Simulation summary

Within r2SCAN, the 12 O atoms (those within 4 Å of the defect) at an O vacancy (charge 0; the missing O was bonded to 1 In, 1 Ga and 2 Zn; nearest metals Ga at 1.5 Å, In at 1.9 Å, Zn at 2.2 Å, Zn at 2.5 Å and In at 3.5 Å) in non-crystalline InGaZnO₄ formed by cooling at 270 kelvin per picosecond (remark: not checked against measurements; a learned potential made the glass) is found to have a mean O 1s ΔBE (initial state, same atoms, defective minus defect-free) of 0.03 eV.